{"compound": "Al_Ga with an additional F near the a-SiO2/a-InGaZnO4 interface, model 2", "system": "z = 6.4 Å into amorphous InGaZnO4, with z = 0 at interface 1", "method": "HSE06 hybrid DFT", "remark": "one site in one model; includes a wider rearrangement of the stack; its depth differs with its charge; not checked against measurements", "energy released on binding a free F atom, with the Fermi level at mid-gap of amorphous InGaZnO4 [eV]": 2.24}
{"compound": "near-interface Si2O≡Si• center with added F in HfO2/Si(001)", "system": "0.6 Å into the silicon from its lower (001) interface with HfO2 (interface 2)", "method": "HSE06 hybrid DFT", "remark": "one site in one model; the site was built around H, so may be tight; a lower structure may be missing; not checked against measurements", "E_bind of F (isolated-atom reference, positive = stable against loss of the atom), same charge 0 with and without the atom [eV]": 6.16, "binding energy E_b with respect to a free F atom (E_F at the Si VBM, E_b > 0 if bound) [eV]": 5.84, "fluorine binding energy referenced to the free atom for a Fermi level in the middle of the silicon band gap (positive when bound) [eV]": 6.16, "E_b vs. free F atom (E_F = E_C of Si, positive if bound) [eV]": 6.03}
{"compound": "C dangling bond (backed by three C, a C on a Si site of the top layer) with added F near the interface of SiO2 on the polar faces of 4H-SiC (model 4)", "system": "4H-SiC(0001) Si-face/SiO2, interface no. 1, 1.1 Å on the semiconductor side", "method": "r2SCAN meta-GGA", "remark": "one site in one model; the site was built around H, so may be tight; a lower structure may be missing; not checked against measurements", "E_bind of F (isolated-atom reference, positive = stable against loss of the atom), same charge 0 with and without the atom [eV]": 4.53, "energy required to remove the bound F as a free atom when the Fermi level lies at the 4H-SiC valence band maximum (VBM) [eV]": 3.49, "BE w.r.t. free F atom (positive = bound, midgap E_F in 4H-SiC) [eV]": 4.53, "binding energy with respect to free atomic fluorine for a Fermi level at the 4H-SiC conduction-band edge (positive means favourable) [eV]": 4.53}
{"compound": "O vacancy with added F near the amorphous Al2O3/amorphous InGaZnO4 interface", "system": "z = 5.1 Å into amorphous Al2O3, with z = 0 at interface 2", "method": "r2SCAN meta-GGA", "remark": "one site in one model; includes a wider rearrangement of the stack; a lower structure may be missing; not checked against measurements", "F binding energy with E_F at the valence band edge of a-InGaZnO4 (free-atom reference, positive = bound) [eV]": 2.87, "energy released on binding a free F atom, with the Fermi level at mid-gap of amorphous InGaZnO4 [eV]": 3.62, "fluorine binding energy (positive when bound, relative to the free atom) for E_F at the bottom of the conduction band of amorphous InGaZnO4 [eV]": 4.38}